Simulation summary

[rVV10] ordered HfS₀.₅Se₀.₇₅Te₀.₇₅ (space group P3m1, #156): ΔH_f = -1.00 eV atom⁻¹
[r²SCAN] ZrTi3Si3Ge (space group Pm), -1.2% biaxial strain in the (001) plane: longest center-to-vertex distance in the Zr coordination polyhedron = 2.947 angstrom, ε_⊥ (normal to the (001) plane) = 1.069 %
[SevenNet-l3i5 (machine-learned potential)] Bi2Te (space group P-3m1), -0.75% biaxial strain in the (0001) plane: mean atomic volume = 35.7 A^3/atom
[r2SCAN+D3(BJ)] OsO₄ (space group C2/c, #15) (remark: doubtful): computed E_g^dir = 3.514 eV